Simulation summary

1. monoclinic La4Ag3Au (space group Pm, no. 6): rMS-RPBEl electronic DOS in a window of about ±0.4 eV centered on the Fermi energy 0.916 states/eV per atom
2. tetragonal RhPdNi2Ge2 (space group P4mm, no. 99), neutral rhodium monovacancy, cell size N_atoms = 24: DFT-LDA electronic DOS in a window of about ±0.4 eV centered on the Fermi energy 0.374 states/eV per atom
3. V2Al (space group I4/mmm), neutral V vacancy, 27-atom cell: SCAN+rVV10 electronic DOS in a window of about ±0.4 eV centered on the Fermi energy 0.881 states/eV per atom
4. hexagonal TaNbV2N4 (space group P-6m2, no. 187), ruthenium-on-tantalum substitution, on 1 of 4 sublattice sites: r²SCAN electronic DOS in a window of about ±0.4 eV centered on the Fermi energy 0.341 states/eV per atom
5. tetragonal CrCo3 (space group P4/mmm, no. 123), neutral chromium monovacancy, cell size N_atoms = 32: r2SCAN+rVV10 (remark: doubtful) electronic DOS in a window of about ±0.4 eV centered on the Fermi energy 0.867 states/eV per atom, spin polarisation of the electronic states near the Fermi level -33.88 %, net spin magnetic moment per cell 43.84 μB, largest local spin magnetic moment μ_spin 2.748 μB
6. 4H-NbSe2 (space group P-6m2), As substituting for Se (site 4 of 4), 1 in 24: DFT-LDA electronic DOS in a window of about ±0.4 eV centered on the Fermi energy 0.748 states/eV per atom
7. orthorhombic Ag2HgSnSe2Te2 (space group Fmm2, no. 42), cadmium-on-mercury substitution, on 1 of 4 sublattice sites: r²SCAN (remark: doubtful: the average over energy may be far from the value at the Fermi level itself, and can even change the other way) electronic DOS in a window of about ±0.4 eV centered on the Fermi energy 0.119 states/eV per atom
8. trigonal CoAl5 (space group P-3m1, no. 164), germanium-on-aluminum substitution (site 2 of 3), on 1 of 20 sublattice sites: DFT-LDA electronic DOS in a window of about ±0.4 eV centered on the Fermi energy 0.514 states/eV per atom, spin polarisation of the electronic states near the Fermi level -14.62 %, net spin magnetic moment per cell 1.83 μB, largest local spin magnetic moment μ_spin 0.519 μB
9. monoclinic HfTa4VC4 (space group P2/m, no. 10), sulfur-on-carbon substitution (next to 2 Hf, 3 Ta and 1 V), on 1 of 16 sublattice sites: HISS electronic DOS in a window of about ±0.4 eV centered on the Fermi energy 0.262 states/eV per atom
10. tetragonal BaPt2Ga2 (space group I4/mmm, no. 139), neutral platinum antisite on the gallium site, cell size N_atoms = 25: rev-vdW-DF2 electronic DOS in a window of about ±0.4 eV centered on the Fermi energy 0.522 states/eV per atom
11. trigonal PdCuSn2 (space group P-3m1, no. 164), neutral tin antisite on the palladium site, cell size N_atoms = 36: GGA-PBEsol electronic DOS in a window of about ±0.4 eV centered on the Fermi energy 0.340 states/eV per atom
12. MgCu2-type ZrFe2, neutral zirconium antisite on the iron site, cell size N_atoms = 24: GGA-PBEsol electronic DOS in a window of about ±0.4 eV centered on the Fermi energy 1.040 states/eV per atom, spin polarisation of the electronic states near the Fermi level -14.57 %, net spin magnetic moment per cell 19.04 μB, largest local spin magnetic moment μ_spin 1.580 μB
13. hexagonal HfCrAlC (space group P-6m2, no. 187), neutral interstitial aluminum, cell size N_atoms = 32: HISS electronic DOS in a window of about ±0.4 eV centered on the Fermi energy 0.222 states/eV per atom, spin polarisation of the electronic states near the Fermi level -0.78 %, largest local spin magnetic moment μ_spin 2.525 μB
14. rhombohedral Nb2AuC (space group R-3m, no. 166), neutral interstitial niobium, cell size N_atoms = 28: r2SCAN+SOC electronic DOS in a window of about ±0.4 eV centered on the Fermi energy 0.479 states/eV per atom
15. LiFePb2O6 (space group R3), neutral Pb vacancy (site 2 of 2), 40-atom cell: BEEF-vdW electronic DOS in a window of about ±0.4 eV centered on the Fermi energy 0.220 states/eV per atom, spin polarisation of the electronic states near the Fermi level -86.03 %, net spin magnetic moment per cell 8.043 μB, largest local spin magnetic moment μ_spin 1.796 μB
16. tetragonal Nb3W4Mo (space group P4/mmm, no. 123), neutral tungsten antisite on the niobium site (site 1 of 2), cell size N_atoms = 32: HSE electronic DOS in a window of about ±0.4 eV centered on the Fermi energy 0.414 states/eV per atom
17. tetragonal Ti2Ir9Co (space group P4/mmm, no. 123), gold-on-iridium substitution (site 1 of 4), on 1 of 36 sublattice sites: GGA-PBEsol (remark: not the ground state) electronic DOS in a window of about ±0.4 eV centered on the Fermi energy 0.854 states/eV per atom, spin polarisation of the electronic states near the Fermi level -0.71 %, net spin magnetic moment per cell 7.913 μB, largest local spin magnetic moment μ_spin 1.435 μB
18. Sc4IrCu2Al (space group R-3m), Pd substituting for Cu, 1 in 8: GGA-PBEsol electronic DOS in a window of about ±0.4 eV centered on the Fermi energy 0.620 states/eV per atom
19. tetragonal TiV5W2 (space group I4/mmm, no. 139), tantalum-on-titanium substitution, on 1 of 4 sublattice sites: r2SCAN+D3(BJ)-ATM electronic DOS in a window of about ±0.4 eV centered on the Fermi energy 1.310 states/eV per atom
20. orthorhombic Hf2Cu3Ga (space group Fmmm, no. 69): HSE electronic DOS in a window of about ±0.4 eV centered on the Fermi energy 0.548 states/eV per atom
21. triclinic MgAu8Al2 (space group P-1, no. 2): r²SCAN electronic DOS in a window of about ±0.4 eV centered on the Fermi energy 0.228 states/eV per atom
22. Zr5CSb3 (space group P63/mcm), Ti substituting for Zr (17-fold site), 1 in 20: GGA-PBEsol electronic DOS in a window of about ±0.4 eV centered on the Fermi energy 0.542 states/eV per atom
23. monoclinic La2Cu2O5 (space group Cm, no. 8): r²SCAN electronic DOS in a window of about ±0.4 eV centered on the Fermi energy 0.196 states/eV per atom, spin polarisation of the electronic states near the Fermi level -37.49 %, largest local spin magnetic moment μ_spin 0.509 μB
24. fcc platinum, magnesium substitutional, on 1 of 27 sublattice sites: r²SCAN electronic DOS in a window of about ±0.4 eV centered on the Fermi energy 1.287 states/eV per atom